Calculations on Si substituting for S in zinc-blende CdS [F-43m] (1 in 16) with DD-PBE0 yield a calculated largest spacing between adjacent energy levels near the Fermi level of 0.557 eV, a calculated electronic gap between occupied and empty levels of 0.000 eV, a total magnetization of the cell of 2 μB and a maximum local spin moment of 0.376 μB. When undoped CdS (sphalerite, F-43m) is measured, the band gap is 2.42 eV (298 K).
Calculations on a Sn-for-Sb substitution (Sn_Sb) in orthorhombic InAlPSb [Pmc2_1, orthorhombic] (1 in 8) with hybrid DFT (HSE06) yield a calculated largest spacing between adjacent energy levels near the Fermi level of 0.368 eV and a calculated electronic gap between occupied and empty levels of 0.000 eV.
Calculations on a Cr-for-W substitution (Cr_W) (next to 6 Te) in trigonal W2Mo2STe7 [P3m1, trigonal] (1 in 6) with hybrid DFT (HSE06) yield a calculated largest spacing between adjacent energy levels near the Fermi level of 0.527 eV and a calculated electronic gap between occupied and empty levels of 0.527 eV.
Calculations on Ga substituting for In in InBiO4 [P2/c] (1 in 4) with DFT (r2SCAN) yield a calculated largest spacing between adjacent energy levels near the Fermi level of 1.741 eV and a calculated electronic gap between occupied and empty levels of 0.134 eV.
With DFT (r2SCAN), we obtain for reidite (ZrSiO4) [I4_1/a, tetragonal] a calculated largest spacing between adjacent energy levels near the Fermi level of 4.737 eV and a calculated electronic gap between occupied and empty levels of 4.737 eV. As measured, ZrSiO4 (amorphous) has a band gap of 6.0 eV.
Calculations on a Se-for-Te substitution (Se_Te) in tetragonal ordered Cs1.5Rb0.5Te [P-4m2, tetragonal] (1 in 8) with N12-SX yield a calculated largest spacing between adjacent energy levels near the Fermi level of 2.536 eV and a calculated electronic gap between occupied and empty levels of 2.536 eV.
With optB86b-vdW, we obtain for Pb substituting for Sn in Be2Sn2PAs3 [C2] (6.25% Pb) a calculated largest spacing between adjacent energy levels near the Fermi level of 0.650 eV and a calculated electronic gap between occupied and empty levels of 0.650 eV.
With rMGGAC, we obtain for hexagonal LiNbO2 [P6_3/mmc, hexagonal] a calculated largest spacing between adjacent energy levels near the Fermi level of 1.973 eV and a calculated electronic gap between occupied and empty levels of 1.973 eV.